First-principles data

Crystal & System & Theory & Remark & Zn 1s XPS binding energy shift (initial-state approximation) referenced to the mean of all Zn sites in the defect-free film [eV] & Change in the atom's initial-state Zn 1s binding energy on introducing the defect [eV] \\
\hline
InGaZnO$_{4}$ in the amorphous state & Zn atom (with a share of the trapped electrons; neighbours O at 1.97, 2.04 and 2.05 Å; nearest metal Ga at 2.50 Å; 4.31 Å from the defect) at interstitial H (charge -1; as a hydroxyl; nearest metals Ga at 2.2 Å, Zn at 2.3 Å, Ga at 2.7 Å, Ga at 2.7 Å and In at 3.0 Å) & r²SCAN & not checked against measurements; a learned potential made the glass; metals trap two of the electrons, and in HSE06 such forms are almost never as stable as charge +1; without the cell's charged background, about 0.2 eV higher per unit of positive charge; with the core hole its sign may differ & 0.94 & 0.74 \\